Relaxed structures from a DFT study of Al on Ge's site next to interstitial H in GeO2 (P3121)

They can include metastable forms, forms that only their symmetry keeps from distorting, and reference structures, such as a clean host or a free molecule. Many lattices were held, and may come from another functional. Learned potentials proposed many of the starting structures, and made any amorphous part.

A supercell with the defect (1 Al, 41 Ge, 1 H and 84 O atoms), relaxed in r2SCAN:
127
Lattice="-2.4936 4.3191 -11.3491 12.4682 -4.3191 0 -9.9746 -8.6383 0" pbc="T T T"
Ge -3.604 -6.275 -11.343
Ge -6.069 -1.938 -11.327
O -9.206 -4.714 -10.857
O 3.239 -0.4 -10.852
O -4.225 -4.713 -10.844
O 0.738 -4.707 -10.85
O -1.679 -0.422 -10.832
O 8.288 -0.417 -10.76
O -6.519 -0.343 -10.711
H -4.728 0.645 -10.328
O -3.877 1.111 -10.152
O -3.794 -7.324 -9.952
O 1.222 -7.312 -9.968
O -6.268 -3.023 -9.965
O 3.718 -3.032 -10.003
O 1.208 1.311 -9.962
O -1.275 -3.014 -9.95
Ge -10.226 -4.326 -9.485
Ge -5.239 -4.348 -9.46
Ge -2.7 -0.098 -9.462
Ge 2.24 -0.011 -9.463
Ge 7.242 0.001 -9.465
Ge -0.247 -4.34 -9.444
Ge 4.769 -4.301 -9.432
O -6.284 -5.653 -8.953
O 3.751 -5.65 -8.992
O -3.78 -1.364 -8.953
O 1.201 -1.328 -8.959
O 6.194 -1.327 -8.964
O -1.299 3.008 -8.963
O -1.291 -5.647 -8.942
O -4.244 -3.965 -8.06
O -9.229 -3.939 -8.088
O 0.767 -3.945 -8.065
O -1.819 0.441 -8.07
O 3.238 0.371 -8.068
O -1.814 -8.242 -8.011
O 5.727 -3.897 -8.02
Ge -6.116 -6.712 -7.561
Ge 3.87 -6.706 -7.588
Ge 1.377 -2.383 -7.565
Ge -1.128 1.974 -7.562
Ge -1.147 -6.701 -7.542
Ge -3.623 -2.418 -7.543
Ge 6.34 -2.327 -7.534
O 0.517 -6.95 -7.057
O -6.942 -2.61 -7.074
O -1.954 -2.61 -7.063
O 3.041 -2.598 -7.065
O 8.011 -2.574 -7.07
O 0.517 1.676 -7.056
O -4.462 -6.939 -7.043
O 0.534 -10.315 -6.173
O -6.962 -6.033 -6.181
O -1.972 -5.992 -6.162
O 3.023 -6.016 -6.214
O -4.461 -1.706 -6.18
O 0.538 -1.701 -6.182
O 5.515 -1.657 -6.144
Ge -8.614 -6.282 -5.668
Ge 1.371 -6.259 -5.688
Ge 6.345 -6.252 -5.675
Ge -3.629 -6.247 -5.661
Ge -1.116 -1.945 -5.664
Ge 3.853 -1.922 -5.66
Ge 8.849 -1.917 -5.671
O -1.741 -9.002 -5.153
O 3.223 -9.04 -5.192
O -4.258 -4.689 -5.171
O 0.746 -4.704 -5.19
O 5.735 -4.691 -5.176
O -1.746 -0.386 -5.18
O 3.225 -0.37 -5.16
O -8.781 -7.325 -4.268
O -3.786 -7.303 -4.265
O 1.221 -7.31 -4.287
O 6.159 -7.318 -4.294
O -1.275 -3.007 -4.281
O 3.694 -2.997 -4.284
O 8.686 -2.992 -4.295
Ge -2.753 -8.625 -3.769
Ge 2.239 -8.643 -3.793
Ge -5.26 -4.302 -3.779
Ge -0.222 -4.312 -3.774
Ge 4.738 -4.306 -3.781
Ge 9.713 -4.318 -3.793
Ge 2.236 0.001 -3.754
O 1.196 -9.95 -3.279
O -6.288 -5.633 -3.291
O -1.264 -5.631 -3.273
O 3.709 -5.635 -3.293
O 8.663 -5.628 -3.311
O 1.223 -1.327 -3.253
O 6.191 -1.307 -3.267
O 3.256 -8.263 -2.412
O -6.712 -8.237 -2.383
O -1.756 -8.241 -2.375
O 0.817 -3.957 -2.413
O -4.277 -3.918 -2.384
O 5.751 -3.929 -2.398
O 10.717 -3.933 -2.401
Ge 1.37 -11.02 -1.895
Ge -6.107 -6.673 -1.89
Ge -1.099 -6.695 -1.892
Ge 3.886 -6.708 -1.917
Ge -3.589 -2.369 -1.918
Ge 1.403 -2.395 -1.856
Ge 6.374 -2.377 -1.884
O 3.036 -11.251 -1.403
O 0.558 -6.959 -1.392
O -4.444 -6.86 -1.371
O 5.541 -6.943 -1.412
O -1.968 -2.589 -1.405
O 3.093 -2.626 -1.421
O 8.037 -2.61 -1.399
O -4.421 -10.35 -0.481
O 0.548 -10.348 -0.497
O -6.942 -5.996 -0.502
O -1.916 -6.024 -0.485
O 3.063 -6.048 -0.511
O 8.025 -6.014 -0.524
O 0.585 -1.798 -0.463
Al -1.094 -1.865 -0.107
Ge 3.865 -10.574 -0.012
Ge 1.414 -6.305 -0.01
Ge 6.376 -6.26 -0.026
Ge 3.884 -1.954 -0.009
